Calculated properties

Calculations on Zn4Be3Se3Te4 (R3m, #160) with vdW-DF2 yield a conduction-band effective mass of 0.13 m_e.
Calculations on RbK5P2 (P3m1) with DFT (r2SCAN) yield a conduction-band effective mass of 0.18 m_e.